First-principles data

crystal & case & theory & remark & result \\
\hline
thermal ALD of RhAl on Al/Rh-terminated RhAl(110) from [RhCl(PF3)2]2, then Al(N(CH3)2)3, then H2 & doses: 10 Pa for 2 s then 100 Pa for 10 s then 100 Pa for 10 s, with 5 s purges & a mean-field microkinetic model on optB88-vdW//rev-vdW-DF2 (worse than guessing on published processes) & this model missed its lab check; growth from the precursor alone may be false; unlimited, CVD-like growth from an endless supply of gas, with solid Rh2P favoured & net Al gain per ALD cycle at a substrate temperature of 300 °C 41 atoms/nm²; net Rh gain per ALD cycle at a substrate temperature of 300 °C 40 atoms/nm² \\
the reaction Si2H6* → SiH3SiH2* + H* on Si-terminated NiSi2(111) & - & harmonic transition-state theory on r2SCAN+rVV10//rev-vdW-DF2 & the same calculation in rev-vdW-DF2 missed its lab check on barriers & log10(k$_f$/s⁻¹) at 200 °C 6.8; log10(k$_f$/s⁻¹) at 300 °C 7.7; log10(k$_f$/s⁻¹) at 400 °C 8.4; log10 of the reverse reaction rate per site in s⁻¹ at unit coverages and 300 °C -0.3; log10 of the probability of reaction per surface impingement from the gas at 300 °C -4.7 \\